r²SCAN on HSE06 geometries gives the B<sub>Mg</sub>–Li<sub>Mg</sub> center in Mg1 O1 (charge +1, spin 1/2, about Cs symmetry, nucleus: Mg with 6 O at 2.00 to 2.20 Å, 2.2 Å from the atom with the most spin) (remark: HSE06, which gave the structure, may spread the hole too far) a ²⁵Mg quadrupolar coupling constant C<sub>Q</sub> of 2.62 MHz and a ∫(ρ↑ − ρ↓) dV over the atom's Voronoi cell of 0.004 electrons.